Simulation summary

At the r2SCAN+rVV10 level, Mg impurity replacing Hf at the 180° DW on (100) in the polar o-phase (Pca2_1) of HfO2 (DW type: tetragonal pattern conserved with no polar-layer offset, charge: -2, defect position in nonpolar parent cell: (0, 0, 0), DW area per defect: 51 Å²) (remark: not checked against measurements; uncorrected for its images' field, which can attract the wall) shows an absolute energy difference between the two domains of 0.006 eV.